{"formula": "Tl3TeF", "sg": "No. 221", "xc": "r²SCAN+SOC", "valence-band spin splitting [meV]": 0.00, "valence-band linear Rashba/Dresselhaus spin-splitting coefficient [eV Å]": 0.00, "conduction-band spin splitting Δ_c [meV]": 0.00, "conduction-band spin-splitting coefficient α [eV Å]": 0.00}
{"formula": "SrRh3Ge2", "sg": "No. 74", "xc": "r²SCAN", "partial DOS of Sr 4d states at E_F per eV and Sr atom": 0.13, "partial DOS of Rh 4d states at E_F per eV and Rh atom": 0.41, "partial DOS of Ge 4s states at E_F per eV and Ge atom": 0.028, "partial DOS of Ge 4p states at E_F per eV and Ge atom": 0.27}
{"formula": "GaC4N2H4Cl3", "sg": "No. 15", "xc": "r²SCAN+rVV10", "minimum carbon–hydrogen bond distance d_min [Å]": 1.08, "minimum carbon–nitrogen bond distance d_min [Å]": 1.33, "minimum gallium–chlorine bond distance d_min [Å]": 2.19, "minimum gallium–nitrogen bond distance d_min [Å]": 2.19}
{"formula": "Sr2ScTaO6", "sg": "No. 14", "xc": "r²SCAN", "out-of-plane (⊥ ab) electron effective mass m* [m₀]": 0.72, "electron effective mass along the b axis [m₀]": 0.86, "electron effective mass along a [m₀]": 0.95}
{"formula": "VNi9In2", "sg": "No. 123", "xc": "r²SCAN", "mean Bader basin volume V_Bader of V [Å^3]": 9.1, "mean Bader basin volume V_Bader of Ni [Å^3]": 11.9, "mean Bader basin volume V_Bader of In [Å^3]": 14.0}
{"formula": "Pd3AuBi6Sb2", "sg": "R-3", "xc": "r²SCAN+rVV10", "imaginary part of the interband dielectric function at 3 eV": 14, "imaginary part of the interband dielectric function at 5 eV": 5.1}
{"formula": "VMoNi", "sg": "P4/nmm", "xc": "r²SCAN", "DOS(E_F) [per eV per atom]": 0.70}
{"formula": "VNi6Ga", "sg": "No. 123", "xc": "r²SCAN", "optical reflectivity R at 450 nm [%]": 65, "optical reflectivity R at 550 nm [%]": 70, "optical reflectivity R at 633 nm [%]": 69, "optical reflectivity R at 650 nm [%]": 70}
{"formula": "Cs3Cu2F7", "sg": "No. 139", "xc": "r²SCAN+U", "cell volume per atom [A^3/atom]": 17.3}
{"formula": "monocalcium silicate", "sg": "No. 11", "xc": "r²SCAN shifted to the HSE06 gap", "refractive index for 589 nm light polarised parallel to the b-axis": 1.64, "index of refraction at 15° to the a-axis for a wavelength of 589 nm": 1.65, "n at 589 nm along the indicatrix axis 22° from the crystallographic c axis": 1.66, "observed": "CaSiO3 (pseudowollastonite, C2/c): refractive index 1.61 (at 589 nm, in the basal plane)"}
{"formula": "Ca2Mg3Pt2Sn", "sg": "Cm", "xc": "r²SCAN", "E_form [eV per atom]": -0.75}
{"formula": "TiPt", "sg": "No. 63", "xc": "r²SCAN", "imaginary part of the interband dielectric function at 0.5 eV": 50, "imaginary part of the interband dielectric function at 0.75 eV": 50, "imaginary part of the interband dielectric function at 1 eV": 39, "imaginary part of the interband dielectric function at 1.25 eV": 38, "imaginary part of the interband dielectric function at 1.5 eV": 34, "imaginary part of the interband dielectric function at 2 eV": 22}
{"formula": "Be2SnSiAs4", "sg": "No. 82", "xc": "r²SCAN", "absolute value of the nuclear quadrupole coupling constant of arsenic [MHz]": 138, "frequency of the uppermost As NQR line [MHz]": 72.8}
{"formula": "Mg2Co3Zn", "sg": "No. 166", "xc": "r²SCAN", "DOS(E_F) [per eV per atom]": 0.53}
{"formula": "HfZr", "sg": "No. 187", "xc": "r²SCAN", "ρλ along the worst axis [×10⁻¹⁶ Ω m²]": 15.6}
{"formula": "CrTi(PO4)2", "sg": "P1", "xc": "HSE", "maximum magnitude of the atomic-sphere moment μ(Cr) [Bohr magnetons]": 3.27, "maximum magnitude of the atomic-sphere moment μ(Ti) [Bohr magnetons]": 0.68}